{"compound": "O⁺ elimination from MoOBr3⁺ in vacuum to yield MoBr3", "method": "ωB97M-V//ωB97X-D3(BJ)", "remark": "not checked against measurements", "energy change on dissociation at 0 K [eV]": 11.06}
{"compound": "intermediate complex in the gas-phase oxidative addition reaction of MoCl4 with N2H4 yielding Mo(NH2)2Cl4", "system": "S = 1, with both the original and the newly formed bonds", "method": "ωB97X-D3(BJ)", "bond length d_N–N of the cleaving bond [Å]": 1.43, "Mayer index for the N–N bond that undergoes scission": 1.01, "r(Mo–N) for the bond made in the reaction [Å]": 2.15, "molybdenum-nitrogen bond order from Mayer analysis for the bond that the reaction forms": 0.48}
{"compound": "β-Si3N4(0001) with 6.0 OH and 6.0 NH per nm²", "system": "reaction O-[C3H9Si]* + MoCl5 → O-MoCl4* + [C3H9Si]Cl at a full inhibitor layer of (dimethylamino)trimethylsilane (bound by SiMe3(NMe2) + H* → SiC3H9* + C2H7N; 2.0 per nm²), less one molecule per cell,, 1.50 nm² cell", "method": "rev-vdW-DF2//r2SCAN+rVV10", "remark": "not checked against measurements; an unconfirmed saddle; the slab has a lower form", "energy of the transition state with respect to the separated reactants [eV]": 1.84, "activation energy from the adsorbed state [eV]": 2.99}
{"compound": "intermetallic PdBi", "space_group": "P6_3/mmc, #194", "method": "DFT-r2SCAN", "remark": "not checked against measurements", "areal ballistic conductance for transport normal to the (0001) plane [×10¹⁵ S/m²]": 0.699, "areal ballistic conductance for transport normal to the (10-10) plane [×10¹⁵ S/m²]": 0.737, "areal ballistic conductance for transport normal to the (11-20) plane [×10¹⁵ S/m²]": 0.763, "areal ballistic conductance for transport normal to the (10-11) plane [×10¹⁵ S/m²]": 0.718, "ballistic conductance per area, mean over all planes [×10¹⁵ S/m²]": 0.716}
{"compound": "Ru(acac)2 + O → Ru(CH3C(O)CHC(CH2)O)(acac) + OH (all species adsorbed on Ru(10-11))", "system": "acac: acetylacetonate", "method": "harmonic transition-state theory on r2SCAN+rVV10//rev-vdW-DF2", "remark": "the same calculation in rev-vdW-DF2 missed its lab check on barriers", "log₁₀(k_1/s⁻¹), forward step, per site with θ = 1 for each adsorbed reactant, T = 200 °C": 1.8, "log₁₀(k_1/s⁻¹), forward step, per site with θ = 1 for each adsorbed reactant, T = 300 °C": 3.6, "log₁₀(k_1/s⁻¹), forward step, per site with θ = 1 for each adsorbed reactant, T = 400 °C": 4.9, "300 °C reverse rate constant per site at unit coverages, log10(k/s⁻¹)": 1.5}
{"compound": "wurtzite AlN doped with 8.33% B on the cation sites", "system": "(0001) film, 0% biaxial strain, one Al44B4N48 SQS, lowest-barrier unconstrained switching path found, 48 f.u.", "method": "r2SCAN+rVV10", "V_TS per cation [Å^3]": 20.25, "axial ratio c/a of the saddle-point configuration": 1.630, "calculated VBM–CBM gap (at the transition state) [eV]": 4.5}
{"compound": "a-InGaZnO4 at a low density of 5.24 g/cm³", "system": "O atom (neighbours Ga at 1.89 Å (which has 3 O), Zn at 1.99 Å (4 O), In at 2.16 Å (6 O), In at 2.39 Å (5 O); 3.27 Å from the defect) at an O vacancy (charge +1; the missing O was bonded to 1 In, 1 Ga and 1 Zn; nearest metals Ga at 1.7 Å, In at 2.2 Å, Zn at 3.0 Å, Zn at 3.4 Å and Zn at 3.8 Å)", "method": "HSE06 on r2SCAN geometries", "remark": "a learned potential made the glass; this form is never the stable one in HSE06", "s-projected atomic spin population (PAW sphere) [electrons]": 0.004, "atomic p spin population (PAW sphere) [electrons]": 0.052}
{"compound": "w-aluminum nitride", "system": "B-on-Al substitution complexed with a Si-on-Al substitution, ground-state configuration in each charge state", "method": "DD-r2SCAN", "remark": "not checked against measurements", "lowest principal value of the elastic dipole tensor for q = +1, E_F = E_VBM (positive = expansive) [eV]": -21.5, "elastic dipole tensor, middle principal component, q = +1, E_F at VBM, positive if the defect expands the lattice [eV]": -14.9, "maximum principal elastic dipole, charge +1, E_F − E_VBM = 0 (positive for expansion) [eV]": -7.1}
{"compound": "MgO", "space_group": "Fm-3m", "system": "Sb on Mg's site, charge +1, no free-carrier scattering, 1e20 defects/cm³, 300 K, relaxation-time approximation", "method": "r2SCAN + T-matrix and Boltzmann transport", "remark": "this method missed its lab check on dopants that give free carriers; the defect's scattering is probably a little low", "frequency below which phonons carry 50% of the heat [THz]": 6.3, "phonon MFP at 50% thermal conductivity accumulation [nm]": 22}
{"compound": "Si substituting for Ni at the Σ5 (210)[001] symmetric tilt grain boundary in fluorite NiSi2", "system": "one antisite atom per 1.30 nm²", "method": "RPBE", "remark": "not checked against measurements; the fracture surfaces are metastable; the cut leaves faces that lie above the crystal's plain ones", "Rice-Wang strengthening energy per antisite atom (positive = strengthening, negative = embrittling), antisite atom at its most stable site on either fracture surface [eV]": -0.65}
{"compound": "amorphous oxide with a metal composition of In:Ga:Zn = 10:1:1", "system": "Zn atom (bonded to 4 O; 3.39 Å from the defect) at an O vacancy (charge 0; the missing O was bonded to 4 In; nearest metals In at 2.0 Å, In at 2.0 Å, In at 2.5 Å, In at 3.0 Å and Zn at 3.4 Å)", "method": "HSE06 on r2SCAN geometries", "remark": "such values missed their lab check; a learned potential made the glass; it may ionize in a larger cell; the sign means little, as η is near 1", "⁶⁷Zn NQCC (C_Q) [MHz]": 14.6}
{"compound": "amorphous oxide with a metal composition of In:Ga:Zn = 1:1:4", "system": "O atom (bonded to 2 In and 2 Zn; 2.76 Å from the defect) at an O vacancy (charge +2; the missing O was bonded to 1 In, 1 Ga and 1 Zn; nearest metals In at 2.3 Å, Zn at 2.5 Å, Ga at 2.7 Å, In at 3.4 Å and In at 3.5 Å)", "method": "DFT-r2SCAN", "remark": "not checked against measurements; a learned potential made the glass; without the cell's charged background, about 0.2 eV higher per unit of positive charge; with the core hole its sign may differ", "O 1s binding energy shift without final-state effects, relative to the O average in the defect-free film [eV]": 0.49, "initial-state ΔBE(O 1s) vs. the same atom without the defect [eV]": 0.12}
{"compound": "C11b MoSi2(110) / about 10 Å of melt-quenched TaN / C11b MoSi2(110) junction", "system": "minimum-energy sample out of 3 small ones, bottom layer first, close-packed directions ∥", "method": "RPBE", "remark": "the same calculation in r2SCAN missed its lab check; a learned potential made the glass", "rigid work of separation at the weakest rigid cut [J/m²]": 3.33, "relaxed W_sep, weakest rigid-cut plane [J/m²]": 2.10, "rigid work of separation (between the lower MoSi2 and the TaN) [J/m²]": 3.95, "rigid work of separation (between the TaN and the upper MoSi2) [J/m²]": 3.33}
{"compound": "tungsten (W)", "space_group": "Im-3m, #229", "system": "Co solute substituting for W at the screw dislocation with Burgers vector 1/2⟨111⟩, b = 1/2⟨111⟩, line direction ⟨111⟩, defect spacing of 8.2 Å along the line", "method": "DFT-PBEsol", "remark": "the same calculation in r2SCAN missed its lab check", "dislocation binding energy E_b (E_b > 0 means attraction) [eV]": 0.89}
{"compound": "Fe(CO)5 adsorbed on bare Cu(111)", "system": "coverage 1.14 per nm², reacted: split into FeC4O4 (on Cu) and CO (on Cu), 1 Fe-C bond opened", "method": "vdW-DF2", "remark": "the same calculation in r2SCAN+rVV10 missed its lab check; other products may be lower", "ΔE_ads, reactive, from the gas phase (exothermic < 0) [eV]": -0.35}
{"compound": "AlH2Cp adsorbed on Al-terminated γ-TiAl(110)", "method": "detailed balance with unit sticking on RPBE//rev-vdW-DF2", "remark": "the same calculation in rev-vdW-DF2 missed its lab check on binding energies; a bond is so stretched that an adsorbate may be little more than its pieces; some starts fell apart, so it may be short-lived", "lg(k_des/s⁻¹) at T = 200 °C": 4.3, "lg(k_des/s⁻¹) at T = 300 °C": 6.6, "lg(k_des/s⁻¹) at T = 400 °C": 8.2}